DFT results

crystal, system, method, remark, result
free-standing fluorite (Fm-3m) CeO₂(111) slab with 6 cation layers, "1×2 cell, bare, doped with 2 La for Ce and 1 O vacancy per 102 Å² cell, dopants in the outermost cation layer", PBEsol on r²SCAN+rVV10 geometries, not checked against measurements, solution energy (taking up hexagonal La2O3 and giving off fluorite CeO2) -0.325 eV per La; change in the vacuum level difference across the slab relative to the undoped slab (surface closer to the dopants minus surface farther away) -0.19 eV
free-standing (001) slab of antipolar orthorhombic (Pbca) HfO₂ with 6 cation layers, "indexed on a 10.0 × 5.2 × 5.0 Å cell, bare, doped with 1 La for Hf and 1 interstitial H per 52 Å² cell, dopants in the middle layers", one-shot HSE06 on r²SCAN+rVV10 orbitals and geometries, not checked against measurements; includes a rearrangement of a face, "E_sol vs. La₂O₃ (hexagonal, consumed), H₂O (consumed) and HfO₂ (monoclinic, released) 0.504 eV per La"
6-cation-layer rutile (P42/mnm) TiO₂(110) slab in vacuum, "2×1 cell, bare, doped with 2 La for Ti and 1 O vacancy per 38 Å² cell, dopants in the outermost cation layer", r²SCAN on r²SCAN+rVV10 geometries, not checked against measurements, solution energy (taking up hexagonal La2O3 and giving off rutile TiO2) 0.239 eV per La; change in the vacuum level difference across the slab relative to the undoped slab (surface closer to the dopants minus surface farther away) -0.23 eV
unsupported 6-cation-layer (001) slab cleaved from ferroelectric o-ZrO₂ (Pca21), "polar axis c, 1×2 cell, with 2 × (OH⁻ added on the positive face and H⁺ added on the negative face), doped with 1 La for Zr and 1 interstitial H per 53 Å² cell, dopants in the middle layers", one-shot HSE06 on r²SCAN+rVV10 orbitals and geometries, not checked against measurements; includes a rearrangement of a face, "E_sol vs. La₂O₃ (hexagonal, consumed), H₂O (consumed) and ZrO₂ (monoclinic, released) -0.039 eV per La"
a free-standing (111) film of 6 cation layers cut from monoclinic (P21/c) Hf0.5Zr0.5O2, "Hf and Zr in alternate planes, bare, doped with 1 La for Hf and 1 interstitial H per 49 Å² cell, dopants in the second cation layer", r²SCAN on r²SCAN+rVV10 geometries, not checked against measurements, "E_sol vs. La₂O₃ (hexagonal, consumed), H₂O (consumed) and HfO₂ (monoclinic, released) -0.129 eV per La; change in the vacuum level difference across the slab relative to the undoped slab (surface closer to the dopants minus surface farther away) -0.01 eV"